DFT results

Formula  Space group  Method  AlBNAs–AlBNP mixing energy (P-6m2 endmembers as reference) [meV atom⁻¹]
Al4B4N4As3P  P-6m2, hexagonal  DFT (LDA)  -3.450